Computed values

α-cristobalite SiO$_{2}$(101) surface with 4.9 single silanol groups per nm², band of the O-H stretch of weakly hydrogen-bonded OH bonded to Si (2 modes per cell) at the reacting site before the step Zn-O-H* + HfCl4 → Zn-O-HfCl3* + HCl (earlier: ZnMe2 binds at O-H and loses Me as CH4, then H2O replaces the grafted group's Me with OH, releasing CH4), 1.6 nm² cell by DFT-PBEsol -> bond length averaged over the stretching bonds 0.986 Å